DFT results

At the r²SCAN with spin–orbit coupling level, C16H14N4O (space group P21) shows a valence spin splitting of 0.00 meV and a conduction spin splitting of 0.00 meV.
At the r²SCAN with spin–orbit coupling level, Ruddlesden–Popper Li2SrNb2O7 (space group Cmcm) shows a valence spin splitting of 0.00 meV, a valence spin splitting coefficient α of 0.00 eV Å, a conduction spin splitting of 0.00 meV and a conduction spin splitting coefficient α of 0.00 eV Å.
According to r²SCAN with spin–orbit coupling, C12H8Hg2I4N6 (space group P-1) has a valence spin splitting of 0.00 meV, a valence spin splitting coefficient α of 0.00 eV Å, a conduction spin splitting of 0.00 meV and a conduction spin splitting coefficient α of 0.00 eV Å.
At the r²SCAN with spin–orbit coupling level, C6H12Li2O12S2 (space group P-1) shows a valence spin splitting of 0.00 meV, a valence spin splitting coefficient α of 0.00 eV Å, a conduction spin splitting of 0.00 meV and a conduction spin splitting coefficient α of 0.00 eV Å.